DFT results

rev-vdW-DF2 run on bare Mo(110), ordered monolayer of the sulfonic acid C6H6O3S (R-SO3H → RSO3* + ½ H2, R = phenyl), 4.77 molecules per nm², 2 per cell finished: mean molecule–substrate bond count = 3 per molecule, mean molecule–substrate oxygen–molybdenum bond distance = 2.24 Å